compound  symmetry  functional  remark  magnetic moment [μ_B/atom]
HfNbV4  F-43m  r2SCAN meta-GGA  the magnetic order is undecided  0.31
VTi2C3  P6_3/mmc  r2SCAN meta-GGA  -  0.10
Al2GaP3  R3m  r2SCAN+rVV10  -  0.00
Al3Li  R-3m  DFT (PBEsol)  -  0.00
WYBaRbO6  P4_2/mmc  r2SCAN meta-GGA  -  0.00
AlGaCa2Li2N4  P2_1  r2SCAN+rVV10  -  0.00
Bi2AsTe2SI3  P3m1  rev-vdW-DF2  -  0.00
NiMgO3  R-3  r2SCAN+U+rVV10  -  0.00
NiPbAg3NaO6  P312  r2SCAN+U  -  0.00
PtK4  R-3m  r2SCAN+rVV10  -  0.00
PbAuLaO  P4/nmm  optB86b-vdW  -  0.00
GaAlB2O6  R-3  r2SCAN meta-GGA  -  0.00
PtSiS  P2_13  HSE06 hybrid DFT  -  0.00
In2Ga2GeSiAs3P  Cm  r2SCAN+rVV10  -  0.00
Be4CuCoFe2  P4/mmm  r2SCAN meta-GGA  -  0.00
K2SiC  Fd-3m  HSE06 hybrid DFT  -  0.00